DFT results

## YFe2GeP [I4mm, No. 107]
GGA-PBEsol results
remark: without LO-TO splitting
top zone-centre optical mode: 431 cm^-1

## La4AuAg2Ga [R-3m]
GGA-PBEsol results
remark: without LO-TO splitting
top zone-centre optical mode: 124 cm^-1

## HfTiNi2 [P21/m]
MACE-MPA-0 (machine-learned potential) results
remark: without LO-TO splitting
top zone-centre optical mode: 207 cm^-1

## Fe-Pt-Ni compound FePt3Ni3 [R3m, No. 160]
EAM (force field) results
remark: without LO-TO splitting
top zone-centre optical mode: 286 cm^-1

## B4P2AsSb [R3m]
PET-OMat-S (machine-learned potential) results
remark: without LO-TO splitting
top zone-centre optical mode: 777 cm^-1

## SrHN [Cmcm, No. 63]
SevenNet-0 (machine-learned potential) results
remark: without LO-TO splitting
top zone-centre optical mode: 3108 cm^-1

## Nb2Mn3Al [P63/mmc]
SevenNet-0 (machine-learned potential) results
remark: without LO-TO splitting
top zone-centre optical mode: 337 cm^-1

## Ti-Pt-Zn compound Ti2Pt3Zn2 [R-3m, No. 166]
SevenNet-0 (machine-learned potential) results
remark: without LO-TO splitting
top zone-centre optical mode: 198 cm^-1